Simulation summary

r²SCAN run on ordered Cd0.2Hg0.8S (I-4) finished: mean atomic volume = 26.0 Å^3/atom
GGA-PBEsol run on HfMg3Zr2 (I4/mmm), -3% biaxial strain in the (110) plane finished: mean atomic volume = 20.9 Å^3/atom